Simulation summary

NbPd2 [Immm] by r2SCAN+SOC + Boltzmann transport (remark: the same calculation in r2SCAN missed its lab check) -> electron-phonon resistivity at 295 K along [100] 10.1 μΩ·cm, phonon-limited electrical resistivity along b at 295 K 10.7 μΩ·cm, electrical resistivity due to phonon scattering at 295 K, current along c 21.2 μΩ·cm, phonon-limited electrical resistivity at 295 K, averaged over directions 12.5 μΩ·cm
θ-TaN [No. 187] by r2SCAN + Boltzmann transport (remark: this method missed its lab check) -> electron-phonon resistivity at 295 K along [100] 27.4 μΩ·cm, electrical resistivity due to phonon scattering at 295 K, current along c 44.6 μΩ·cm, phonon-limited electrical resistivity at 295 K, averaged over directions 31.5 μΩ·cm
tetragonal YC2 [No. 139] by r2SCAN + Boltzmann transport (remark: this method missed its lab check) -> electron-phonon resistivity at 295 K along [100] 18.1 μΩ·cm, electrical resistivity due to phonon scattering at 295 K, current along c 9.74 μΩ·cm, phonon-limited electrical resistivity at 295 K, averaged over directions 14.1 μΩ·cm
full-Heusler ScPd2Sn by r2SCAN + Boltzmann transport with electron-phonon scattering (remark: this method missed its lab check) -> phonon-limited electrical resistivity at 295 K 47.0 μΩ·cm, λ_mfp at 295 K, from ρλ/ρe-ph 2.97 nm
full-Heusler ScNi2In by r2SCAN + Boltzmann transport (remark: this method missed its lab check) -> phonon-limited electrical resistivity at 295 K 14.7 μΩ·cm, phonon-limited electrical resistivity at 373 K 18.8 μΩ·cm, phonon-limited electrical resistivity at 673 K 34.3 μΩ·cm
L12 ZrRh3 by r2SCAN + Boltzmann transport with electron-phonon scattering (remark: this method missed its lab check) -> phonon-limited electrical resistivity at 295 K 11.7 μΩ·cm, λ_mfp at 295 K, from ρλ/ρe-ph 6.26 nm
1H-CaAlSi by PBEsol + Boltzmann transport with electron-phonon scattering (remark: the same calculation in r2SCAN missed its lab check; the phonons aren't converged) -> electron-phonon resistivity at 295 K along [100] 52.6 μΩ·cm, electrical resistivity due to phonon scattering at 295 K, current along c 218 μΩ·cm, phonon-limited electrical resistivity at 295 K from the direction-averaged conductivity 70.4 μΩ·cm, λ_mfp at 295 K, from ρλ/ρe-ph 2.36 nm
theta-CuGa2 by RPBE + Boltzmann transport with electron-phonon scattering (remark: the same calculation in r2SCAN missed its lab check) -> electron-phonon resistivity at 295 K along [100] 8.49 μΩ·cm, electrical resistivity due to phonon scattering at 295 K, current along c 10.1 μΩ·cm, phonon-limited electrical resistivity at 295 K from the direction-averaged conductivity 8.97 μΩ·cm, λ_mfp at 295 K, from ρλ/ρe-ph 10.8 nm
L12 YPd3 [Pm-3m] by RPBE + Boltzmann transport with electron-phonon scattering (remark: the same calculation in r2SCAN missed its lab check) -> phonon-limited electrical resistivity at 295 K 7.97 μΩ·cm, λ_mfp at 295 K, from ρλ/ρe-ph 21.0 nm
L21 Cu2ZrAl by RPBE + Boltzmann transport with electron-phonon scattering (remark: the same calculation in r2SCAN missed its lab check) -> phonon-limited electrical resistivity at 295 K 17.7 μΩ·cm, λ_mfp at 295 K, from ρλ/ρe-ph 7.15 nm
Li2PtSb [No. 216] by RPBE + Boltzmann transport with electron-phonon scattering (remark: the same calculation in r2SCAN missed its lab check) -> phonon-limited electrical resistivity at 295 K 21.7 μΩ·cm, λ_mfp at 295 K, from ρλ/ρe-ph 5.51 nm
MgAu2Ga [No. 194] by PBEsol + Boltzmann transport (remark: the same calculation in r2SCAN missed its lab check) -> electron-phonon resistivity at 295 K along [100] 6.39 μΩ·cm, electrical resistivity due to phonon scattering at 295 K, current along c 18.8 μΩ·cm, phonon-limited electrical resistivity at 295 K, averaged over directions 8.19 μΩ·cm
NiAs-type CuSn by PBEsol + Boltzmann transport (remark: the same calculation in r2SCAN missed its lab check) -> electron-phonon resistivity at 295 K along [100] 4.91 μΩ·cm, electrical resistivity due to phonon scattering at 295 K, current along c 6.57 μΩ·cm, phonon-limited electrical resistivity at 295 K, averaged over directions 5.36 μΩ·cm
stumpflite (PtSb) by PBEsol + Boltzmann transport with electron-phonon scattering (remark: the same calculation in r2SCAN missed its lab check) -> electron-phonon resistivity at 295 K along [100] 15.1 μΩ·cm, electrical resistivity due to phonon scattering at 295 K, current along c 19.5 μΩ·cm, phonon-limited electrical resistivity at 295 K from the direction-averaged conductivity 16.4 μΩ·cm, λ_mfp at 295 K, from ρλ/ρe-ph 6.30 nm
CsCl-type MgAg by RPBE + Boltzmann transport (remark: the same calculation in r2SCAN missed its lab check) -> phonon-limited electrical resistivity at 295 K 3.94 μΩ·cm, phonon-limited electrical resistivity at 373 K 5.04 μΩ·cm, phonon-limited electrical resistivity at 673 K 9.23 μΩ·cm
Ta3B2 [P4/mbm] by PBEsol + Boltzmann transport (remark: the same calculation in r2SCAN missed its lab check) -> electron-phonon resistivity at 295 K along [100] 10.4 μΩ·cm, electrical resistivity due to phonon scattering at 295 K, current along c 6.12 μΩ·cm, phonon-limited electrical resistivity at 295 K, averaged over directions 8.41 μΩ·cm
AuCd-type MoIr, b is the shortest and c the longest lattice vector by r2SCAN + Boltzmann transport with electron-phonon scattering (remark: this method missed its lab check; the phonons aren't converged) -> electron-phonon resistivity at 295 K along [100] 11.2 μΩ·cm, phonon-limited electrical resistivity along b at 295 K 11.3 μΩ·cm, electrical resistivity due to phonon scattering at 295 K, current along c 11.3 μΩ·cm, phonon-limited electrical resistivity at 295 K from the direction-averaged conductivity 11.3 μΩ·cm, λ_mfp at 295 K, from ρλ/ρe-ph 6.16 nm
Li2AuIn [F-43m] by RPBE + Boltzmann transport (remark: the same calculation in r2SCAN missed its lab check; the phonons aren't converged) -> phonon-limited electrical resistivity at 295 K 12.3 μΩ·cm, phonon-limited electrical resistivity at 373 K 15.8 μΩ·cm, phonon-limited electrical resistivity at 673 K 28.8 μΩ·cm
tetragonal WSi2 [No. 139] by r2SCAN + Boltzmann transport with electron-phonon scattering (remark: this method missed its lab check) -> electron-phonon resistivity at 295 K along [100] 12.6 μΩ·cm, electrical resistivity due to phonon scattering at 295 K, current along c 8.41 μΩ·cm, phonon-limited electrical resistivity at 295 K from the direction-averaged conductivity 10.8 μΩ·cm, λ_mfp at 295 K, from ρλ/ρe-ph 47.2 nm
V [Im-3m] by r2SCAN + Boltzmann transport with electron-phonon scattering (remark: the mean free path is too short for Boltzmann transport to be reliable) -> phonon-limited electrical resistivity at 295 K 29.5 μΩ·cm, λ_mfp at 295 K, from ρλ/ρe-ph 1.19 nm
A15 Mo3Ge [No. 223] by r2SCAN + Boltzmann transport (remark: this method missed its lab check) -> phonon-limited electrical resistivity at 295 K 15.1 μΩ·cm, phonon-limited electrical resistivity at 373 K 19.6 μΩ·cm, phonon-limited electrical resistivity at 673 K 36.4 μΩ·cm
CaCu5-type SrCu5 [P6/mmm] by RPBE + Boltzmann transport (remark: the same calculation in r2SCAN missed its lab check) -> electron-phonon resistivity at 295 K along [100] 13.1 μΩ·cm, electrical resistivity due to phonon scattering at 295 K, current along c 5.87 μΩ·cm, phonon-limited electrical resistivity at 295 K, averaged over directions 9.29 μΩ·cm
AlB2 [No. 191] by r2SCAN + Boltzmann transport with electron-phonon scattering (remark: this method missed its lab check) -> electron-phonon resistivity at 295 K along [100] 4.08 μΩ·cm, electrical resistivity due to phonon scattering at 295 K, current along c 3.44 μΩ·cm, phonon-limited electrical resistivity at 295 K from the direction-averaged conductivity 3.84 μΩ·cm, λ_mfp at 295 K, from ρλ/ρe-ph 24.7 nm
silver subfluoride (Ag2F) by PBEsol + Boltzmann transport with electron-phonon scattering (remark: the same calculation in r2SCAN missed its lab check) -> electron-phonon resistivity at 295 K along [100] 9.87 μΩ·cm, electrical resistivity due to phonon scattering at 295 K, current along c 52.1 μΩ·cm, phonon-limited electrical resistivity at 295 K from the direction-averaged conductivity 13.5 μΩ·cm, λ_mfp at 295 K, from ρλ/ρe-ph 15.9 nm
CaAg [Cmcm], axes a < c < b by RPBE + Boltzmann transport with electron-phonon scattering (remark: the same calculation in r2SCAN missed its lab check) -> electron-phonon resistivity at 295 K along [100] 14.5 μΩ·cm, phonon-limited electrical resistivity along b at 295 K 11.7 μΩ·cm, electrical resistivity due to phonon scattering at 295 K, current along c 6.93 μΩ·cm, phonon-limited electrical resistivity at 295 K from the direction-averaged conductivity 10.1 μΩ·cm, λ_mfp at 295 K, from ρλ/ρe-ph 14.3 nm
YAuPb [No. 216] by RPBE + Boltzmann transport with electron-phonon scattering (remark: the same calculation in r2SCAN missed its lab check; it has a gap, or nearly one, in some functional, so may be no metal; may not be converged) -> phonon-limited electrical resistivity at 295 K 163 μΩ·cm, λ_mfp at 295 K, from ρλ/ρe-ph 20.7 nm
Ta2N [No. 164] by PBEsol + Boltzmann transport with electron-phonon scattering (remark: the same calculation in r2SCAN missed its lab check) -> electron-phonon resistivity at 295 K along [100] 17.0 μΩ·cm, electrical resistivity due to phonon scattering at 295 K, current along c 10.7 μΩ·cm, phonon-limited electrical resistivity at 295 K from the direction-averaged conductivity 14.2 μΩ·cm, λ_mfp at 295 K, from ρλ/ρe-ph 7.05 nm
Au3Cd [No. 221] by r2SCAN+SOC + Boltzmann transport (remark: the same calculation in r2SCAN missed its lab check) -> phonon-limited electrical resistivity at 295 K 7.62 μΩ·cm, phonon-limited electrical resistivity at 373 K 9.67 μΩ·cm, phonon-limited electrical resistivity at 673 K 17.5 μΩ·cm
L10 TiGa [No. 123] by r2SCAN + Boltzmann transport (remark: this method missed its lab check) -> electron-phonon resistivity at 295 K along [100] 11.8 μΩ·cm, electrical resistivity due to phonon scattering at 295 K, current along c 26.4 μΩ·cm, phonon-limited electrical resistivity at 295 K, averaged over directions 14.4 μΩ·cm
4H-Ag by r2SCAN + Boltzmann transport -> electron-phonon resistivity at 295 K along [100] 1.94 μΩ·cm, electrical resistivity due to phonon scattering at 295 K, current along c 1.86 μΩ·cm, phonon-limited electrical resistivity at 295 K, averaged over directions 1.91 μΩ·cm
Ti3Rh2In3 [P-62m] by r2SCAN + Boltzmann transport with electron-phonon scattering (remark: this method missed its lab check; may not be converged) -> electron-phonon resistivity at 295 K along [100] 101 μΩ·cm, electrical resistivity due to phonon scattering at 295 K, current along c 31.5 μΩ·cm, phonon-limited electrical resistivity at 295 K from the direction-averaged conductivity 58.1 μΩ·cm, λ_mfp at 295 K, from ρλ/ρe-ph 4.62 nm
Hf2PbC [No. 194] by r2SCAN + Boltzmann transport (remark: this method missed its lab check) -> electron-phonon resistivity at 295 K along [100] 12.4 μΩ·cm, electrical resistivity due to phonon scattering at 295 K, current along c 51.4 μΩ·cm, phonon-limited electrical resistivity at 295 K, averaged over directions 16.6 μΩ·cm